Calculated properties

## In2AlNSb2 [I-4m2]
SCAN results
density of states within about 0.2 eV of the Fermi level: 0.303 states/eV per atom

## Ba2TiRuO6 [P4/mmm], +0.5% biaxial strain in the (100) plane
PBE results
density of states within about 0.2 eV of the Fermi level: 0.382 states/eV per atom
spin polarisation near the Fermi level: 18.77 %
energy relative to the unstrained cell: 0.444 meV/atom
mean in-plane stress, positive in tension: 1.319 GPa

## NbMo3C2N2 [P3m1]
r²SCAN+D3(BJ) results
density of states within about 0.2 eV of the Fermi level: 0.267 states/eV per atom

## Fe3SnSi [R3m], +1% (0001) biaxial strain
PBE results
density of states within about 0.2 eV of the Fermi level: 0.649 states/eV per atom
spin polarisation near the Fermi level: -5.92 %
largest spin moment on one atom: 2.017 μB
energy relative to the unstrained cell: 2.390 meV/atom
mean in-plane stress, positive in tension: 2.899 GPa

## VTiSSe3 [P3m1]
rev-vdW-DF2 results
density of states within about 0.2 eV of the Fermi level: 0.430 states/eV per atom
spin polarisation near the Fermi level: 19.04 %
largest spin moment on one atom: 0.976 μB

## La2Au4AgAl [R-3m]
LDA (VWN) results
density of states within about 0.2 eV of the Fermi level: 0.510 states/eV per atom

## antiperovskite Ni3ZnN
WC results
density of states within about 0.2 eV of the Fermi level: 0.674 states/eV per atom

## FeCoPt [P3m1], on the lattice of FeCoNi
PBEsol results
density of states within about 0.2 eV of the Fermi level: 1.317 states/eV per atom
mean Fermi velocity: 3.204 10⁵ m/s
spin polarisation near the Fermi level: 29.77 %
largest spin moment on one atom: 1.485 μB
Drude plasma energy (mean over directions): 6.979 eV
Drude plasma energy (in the basal plane): 7.633 eV

## SbVTe4 [P-6m2]
LDA results
density of states within about 0.2 eV of the Fermi level: 0.661 states/eV per atom
spin polarisation near the Fermi level: -23.91 %
largest spin moment on one atom: 0.724 μB

## TaWC2 [R-3m]
PBEsol results
density of states within about 0.2 eV of the Fermi level: 0.382 states/eV per atom
mean Fermi velocity: 7.318 10⁵ m/s

## Pb3Si5 [Pmm2], constrained to the Sn3Si5 lattice
PBEsol results
density of states within about 0.2 eV of the Fermi level: 0.216 states/eV per atom

## anti-NiAs-type NbN, initial structure: NiAs type
PBEsol results
density of states within about 0.2 eV of the Fermi level: 0.296 states/eV per atom
mean Fermi velocity: 4.730 10⁵ m/s
energy relative to the WC type structure: 153.5 meV/atom

## FeCo3 [P4/mmm]
vdW-DF2 results
density of states within about 0.2 eV of the Fermi level: 1.011 states/eV per atom
mean Fermi velocity: 3.223 10⁵ m/s
spin polarisation near the Fermi level: -65.23 %
largest spin moment on one atom: 2.444 μB

## ScGe2GaTe5 [P3m1]
rev-vdW-DF2 results
density of states within about 0.2 eV of the Fermi level: 0.385 states/eV per atom

## CaRu2ZrO6 [R32]
PBE results
density of states within about 0.2 eV of the Fermi level: 0.517 states/eV per atom
spin polarisation near the Fermi level: -64.14 %
largest spin moment on one atom: 0.742 μB

## ordered Ga0.5Al0.5 [C2/m], +3% (001) biaxial strain
PBEsol results
remark: doubtful: the k-mesh, or the interpolation on it, may be too coarse
density of states within about 0.2 eV of the Fermi level: 0.385 states/eV per atom

## TiVSi2 [Pmmm]
r²SCAN results
density of states within about 0.2 eV of the Fermi level: 0.639 states/eV per atom
mean Fermi velocity: 3.973 10⁵ m/s

## CaZn2 [Imma]
PBE results
density of states within about 0.2 eV of the Fermi level: 0.516 states/eV per atom

## YNi2Si2 [I4/mmm], +0.8% uniaxial strain along [100]
PBEsol results
density of states within about 0.2 eV of the Fermi level: 0.603 states/eV per atom
energy relative to the unstrained cell: 0.506 meV/atom
uniaxial stress, positive in tension: 1.619 GPa

## MnCoPtNi [Pmmm]
MS2 results
density of states within about 0.2 eV of the Fermi level: 0.797 states/eV per atom
mean Fermi velocity: 3.533 10⁵ m/s
spin polarisation near the Fermi level: -26.52 %
largest spin moment on one atom: 3.424 μB

## Sr2HfRuO6 [I4/m], +2% biaxial strain in the (001) plane, other dimensions held
PBE results
density of states within about 0.2 eV of the Fermi level: 0.277 states/eV per atom
spin polarisation near the Fermi level: -98.11 %
largest spin moment on one atom: 1.412 μB

## Ba4TlCdSn2 [R-3m], constrained to the Ba4HgCdSn2 lattice
r²SCAN results
density of states within about 0.2 eV of the Fermi level: 0.688 states/eV per atom

## NbSi2O6 [C222]
LDA results
density of states within about 0.2 eV of the Fermi level: 0.283 states/eV per atom

## Pt6ZnSi [P4/mmm]
PBEsol results
density of states within about 0.2 eV of the Fermi level: 0.654 states/eV per atom